Crystal, Space group, Theory, Average volume per atom [A^3/atom]
Ti3C2S2, R-3m, DFT (r2SCAN), 13.7